Simulation summary

FeNiSb4 (space group P2/m) was studied in DFT-r2SCAN, where its maximum ρλ over the transport axes equals 104 ×10⁻¹⁶ Ω m².

Ca2Ni3Cu (space group R-3m) was studied in DFT-r2SCAN, where its Bader partial charge averaged over Ca sites equals 1.25 e, its Bader partial charge averaged over Ni sites equals -0.66 e and its Bader partial charge averaged over Cu sites equals -0.53 e.

Within DFT-r2SCAN, AgScGeS3 (space group Cmcm) is found to have a rigidity modulus of 24.1 GPa, a Young's modulus of 61.9 GPa, a ν of 0.28, a theoretical density of 4.22 g cm⁻³, a bulk modulus of elasticity of 41.4 GPa and a universal anisotropy of 1.9.

triclinic C9H20LiN3O2S (space group P-1) was studied in r2SCAN+rVV10, where its hole effective mass m_h* at 4° to the [110] axis equals 6.6 m_e and its hole effective mass m_h* at 4° to the [1−10] axis equals 20 m_e.

garnet-type Mn3Fe2Ge3O12 was studied in r2SCAN+U, where its elastic stiffness constant C11 equals 229 GPa, its elastic stiffness constant C12 equals 103 GPa and its elastic stiffness constant C44 equals 55.3 GPa.

Within r2SCAN+U, triclinic CeHfV2O6 (space group P1) is found to have an E_form of -3.15 eV/atom.

triclinic C26H26Br2N4O2 (space group P-1) was studied in r2SCAN+rVV10, where its EFG V_zz (O) equals -15.3 ×10²¹ V/m², its η_Q(O) equals 0.10, its O quadrupolar coupling magnitude equals 9.48 MHz, its frequency of the uppermost O NQR line equals 2.84 MHz, its EFG V_zz (Br) equals 72.2 ×10²¹ V/m² and its η_Q(Br) equals 0.19.

Within r2SCAN + spin-orbit coupling, triclinic C33H24N4 (space group P1) is found to have a SOC-induced valence-band spin splitting of 0.00 meV and a SOC-induced conduction-band spin splitting of 0.00 meV.

Within r2SCAN+U+rVV10, NaBiMnCl6 (space group P-31c) is found to have an in-plane (ab) hole effective mass of 26 m_e and an effective hole mass along the crystallographic c axis of 25 m_e.

monoclinic NpP2O6F2 (space group C2/m) was studied in r2SCAN+rVV10, where its calculated E_g^dir equals 1.75 eV and its calculated E_gap with SO coupling equals 1.45 eV.

monoclinic Cs2PbCeSe4 (space group P2/m) was studied in r2SCAN+rVV10, where its m_e*[010] equals 7.2 m_e.

Within r2SCAN+U, orthorhombic FeSe2O5 (space group Pbcn) is found to have a ⟨V_Bader⟩(Fe) of 9.9 Å3, a ⟨V_Bader⟩(Se) of 14.4 Å3 and a ⟨V_Bader⟩(O) of 14.5 Å3.

Within DFT-r2SCAN, hexagonal Hf3Ir2PdAl3 (space group P-62m) is found to have a maximum ρλ over the transport axes of 49.1 ×10⁻¹⁶ Ω m².

monoclinic Na3SnSiO4(BO3) (space group P2_1/m) was studied in DFT-HSE06, where its calculated band gap E_g equals 4.90 eV.

monoclinic CuSbAsO6 (space group C2/c) was studied in DFT-r2SCAN, where its elastic stiffness constant C11 equals 311 GPa, its elastic stiffness constant C12 equals 148 GPa, its elastic stiffness constant C13 equals 53.9 GPa, its elastic stiffness constant C22 equals 268 GPa, its elastic stiffness constant C23 equals 29.8 GPa and its elastic stiffness constant C33 equals 150 GPa.

Within r2SCAN+U, orthorhombic ZnMnO(AsO4) (space group Pnma) is found to have a ∂E_g/∂p of -43.8 meV/GPa, a calculated volume deformation potential of the band gap a_V of 2.64 eV, a relative change in magnetic moment per unit volumetric strain, (dM/M)/(dV/V) of 0.06 and a bulk modulus of elasticity of 60.2 GPa.

Within DFT-r2SCAN, tetragonal Sr2Pt4Ga3Si (space group P-4m2) (remark: elastically unstable) is found to have a theoretical density of 10.2 g cm⁻³.

Within r2SCAN shifted to the HSE06 gap, monoclinic LiZnF4 (space group P2_1/c) is found to have a calculated offset of the absorption onset above the band gap of 0.19 eV, a direct-transition absorption onset at α = 10 × 10⁴ cm⁻¹ of 1.84 eV, a linear absorption coefficient (direct transitions, 589 nm) of 31 per μm and a limiting efficiency of a 0.5-micrometre-thick solar cell based on the direct absorption spectrum of 23.4 %.

Within DFT-r2SCAN, orthorhombic Mn4AuZnN2 (space group Amm2) is found to have a Mn 3d projected DOS at the Fermi level (states/eV per Mn atom) of 0.26, an Au 5d projected DOS at the Fermi level (states/eV per Au atom) of 0.083, a Zn 3d projected DOS at the Fermi level (states/eV per Zn atom) of 0.007 and a N 2p projected DOS at the Fermi level (states/eV per N atom) of 0.085.

orthorhombic platinum diselenide (space group Pbca) was studied in r2SCAN+rVV10, where its hole DOS mass m_dh equals 1.6 m_e, its effective DOS N_v (T = 300 K) equals 5.1e+19 per cm³ and its energy spacing of the two uppermost valence bands equals 0.37 eV.

Within DFT-r2SCAN, monoclinic Yb2RhIrO6 (space group C2/m) is found to have a 5d orbital population per Ir atom (occupied states) of 7.0, an occupied Ir 5d band centre relative to E_F of -3.26 eV, a 2p orbital population per O atom (occupied states) of 4.9 and an occupied O 2p band centre relative to E_F of -4.66 eV.

trigonal Cs3PbCo2F9 (space group P-3m1) was studied in r2SCAN+U, where its Co-projected spin moment magnitude from a calculation with spin-orbit coupling equals 2.64 μB.

Y3Ta2N6 (space group I4/mmm) was studied in DFT-r2SCAN, where its rigidity modulus equals 90.0 GPa, its Young's modulus equals 233 GPa, its ν equals 0.29, its theoretical density equals 7.84 g cm⁻³, its bulk modulus of elasticity equals 188 GPa and its universal anisotropy equals 0.49.

Within DFT-r2SCAN, rhombohedral CaAg2Zn9 (space group R-3m) is found to have an interband contribution to ε_2 at 0.5 eV of 81, an interband contribution to ε_2 at 0.75 eV of 54, an interband contribution to ε_2 at 1 eV of 68, an interband contribution to ε_2 at 1.25 eV of 54, an interband contribution to ε_2 at 1.5 eV of 38 and an interband contribution to ε_2 at 2 eV of 28.